DFT results

When AlB2-type YB2 (P6/mmm) is calculated with DFT (PBEsol), the reflectance R at λ = 589 nm is 31.28 %, the refractive index at 589 nm is 2.463, the optical constant k at λ = 589 nm is 1.531, the refractive index at 193 nm is 2.423 and the optical constant k at λ = 193 nm is 1.761.
When Pb incorporated on the Ga sublattice (Pb(Ga)) in rhombohedral Y4Cu2ZnGa (R-3m) (1 of 4 replaced) is calculated with DFT (LDA), the density of electronic states g(E) within roughly 0.4 eV on either side of the Fermi level is 0.853 states/eV per atom.
We ran optB88-vdW on a monoclinic Hf2Zr2Nb3N7(100) slab (C2/m) (9.9 Å thick film) and found that its work function Φ is 3.12 eV.
We ran DFT (r2SCAN) on orthorhombic Mg3Y2Co2 (Cmmm) and found that its density of electronic states g(E) within roughly 0.2 eV on either side of the Fermi level is 0.621 states/eV per atom.
When P substituting for O (2-fold site) in PdHgRh2O6 (Cmmm) (1 in 18) is calculated with MACE-MPA-0 (machine-learned potential), the substitution energy E_sub is 1.84 eV.
When Se incorporated on the Te sublattice (Se(Te)) (site 3 of 3) in triclinic Sc5SiTe5 (P-1) (1 of 15 replaced) is calculated with PET-OMAD-S (machine-learned potential), the substitution energy E_sub is -0.75 eV.
When Pd incorporated on the Li sublattice (Pd(Li)) in monoclinic LiSb3O8 (P21/c) (1 of 4 replaced) is calculated with DFT (r2SCAN), the substitution energy E_sub is 5.07 eV.
When tetragonal YFePdSi2 (I-4m2) is calculated with DFT (PBEsol), the density of electronic states g(E) within roughly 0.4 eV on either side of the Fermi level is 0.606 states/eV per atom.
When a (001)-oriented slab of Ag4Cu (roughly 9 Å in thickness, corresponding to a {111} face of the cubic parent) is calculated with hybrid DFT (HSE06), the density of electronic states g(E) within roughly 0.2 eV on either side of the Fermi level is 0.267 states/eV per atom.
We ran optB88-vdW on a rhombohedral Ag2Cu4Al(11-20) slab (R3m) (5.5 Å thick film) and found that its work function Φ is 4.13 eV.
When a tetragonal Nb8Au(101) slab (I4/mmm) (6.4 Å thick film) is calculated with DFT (r2SCAN), the surface energy per unit area is 2.49 J/m^2.
We ran DFT (PBEsol) on monoclinic Ba2Mg2Ga (C2/c) and found that its bulk modulus B is 24 GPa.